At the TM level, delta′-dititanium nitride (space group I41/amd) shows a DOS near E_F (about ±0.4 eV) of 0.470 states/eV per atom.
According to MS-B86bl, a Cd substitutional on Ga in NaCl-type gallium telluride (1 out of 16) has a DOS near E_F (about ±0.4 eV) of 0.371 states/eV per atom.
At the r²SCAN level, Sr3ZrFe2O9 (space group P-3m1) shows a DOS near E_F (about ±0.4 eV) of 0.083 states/eV per atom, a spin polarization ratio near the Fermi energy of 70.86 % and a highest spin magnetic moment among all atomic sites of 3.360 Bohr magnetons.
At the PBEsol+SOC level, UMn4P2 (space group P42/mnm) shows a DOS near E_F (about ±0.4 eV) of 1.488 states/eV per atom.
According to GGA-PBEsol, a Fe substitutional on Ru (next to 7 Al and 1 Mo) in MoRu6Al5 (space group Immm) (1 out of 12) (remark: doubtful: it relaxed to a cell whose proportions differ from the given one's by over 8%) has a DOS near E_F (about ±0.4 eV) of 0.588 states/eV per atom.
According to GGA-PBEsol, a Ge substitutional on In in Hf4ZnInC2 (space group P-6m2) (1 out of 4) has a DOS near E_F (about ±0.4 eV) of 0.470 states/eV per atom.
At the r²SCAN level, a neutral Sn vacancy defect (site 1 of 2) in Sn4BiTe5 (space group R-3m) (30 atoms per supercell) shows a DOS near E_F (about ±0.4 eV) of 0.289 states/eV per atom.
At the HSE06 level, a Sr substitutional on Ba in BaCa2Au2 (space group Cmc21) (1 out of 6) shows a DOS near E_F (about ±0.4 eV) of 0.565 states/eV per atom.
According to OFR2, a neutral Pt vacancy defect (site 2 of 4) in Hf2Pt9Bi (space group P4/mmm) (24 atoms per supercell) has a DOS near E_F (about ±0.4 eV) of 0.444 states/eV per atom.
According to HSE12, a neutral P-on-Se antisite defect in Ti4C2PSe (space group P-6m2) (32 atoms per supercell) has a DOS near E_F (about ±0.4 eV) of 0.314 states/eV per atom.
At the LDA level, a Sb substitutional on Se in ordered GeS0.5Se0.5 (space group P3m1) (1 out of 9) shows a DOS near E_F (about ±0.4 eV) of 0.124 states/eV per atom.
At the r2SCAN+rVV10+SOC level, 4H-Ag (space group P63/mmc) (remark: doubtful) shows a DOS near E_F (about ±0.4 eV) of 0.279 states/eV per atom.